Calculated properties

1. Y2TiMoCSi2 (Cm): HSE12+SOC computed Eg 0.00 eV
2. MgBe3Se4 (P-43m, No. 215), under biaxial strain of -1.5% in the (001) plane: B1WC mean atomic volume 18.6 Å3/atom
3. Mg2Ni3Si Laves phase, uniaxial strain ε = -3% along [0001]: vdW-DF-C09 density of states within about 0.2 eV of the Fermi energy 0.352 states/eV per atom
4. Sc2O3 (scandium(III) oxide) (R3m, No. 160): HSEsol computed Eg 4.53 eV; vs measured: Sc2O3 (cubic, Ia-3): band gap = 6.0 eV